{"compound": "Si(100)-(2×1), with one H on each dimer atom", "system": "O atom (in C11H21O2; bonded to C, and to Si of the surface; accepting an H bond from O) of reacted 2,2,6,6-tetramethyl-3,5-heptanedione (enol) (turned into C11H21O2 (with H from the slab, on Si)), coverage 0.42 per nm²", "method": "HSE06 ΔSCF on r²SCAN+rVV10 geometries", "remark": "not checked against measurements; other products may be lower", "core-level O 1s binding-energy shift (relative to O bonded to C in gaseous Hthd) [eV]": -0.63}
{"compound": "low-density amorphous InGaZnO4 (4.75 g/cm³)", "system": "O atom (neighbours Ga at 1.83 Å (which has 4 O), Ga at 1.87 Å (4 O), Zn at 2.02 Å (4 O); 2.53 Å from the defect) at an O vacancy holding one H (charge -1; as H on metal; the missing O was bonded to 2 In and 1 Zn; nearest metals In at 2.1 Å, In at 2.1 Å, Zn at 2.2 Å, Zn at 2.7 Å and Zn at 3.6 Å)", "method": "HSE06 ΔSCF on r²SCAN geometries", "remark": "not checked against measurements; a learned potential made the glass; metals trap two of the electrons, and in HSE06 such forms are almost never as stable as charge +1; without the cell's charged background, about 0.2 eV higher per unit of positive charge", "ΔEB(O 1s) with respect to the pristine-film O average [eV]": -0.12}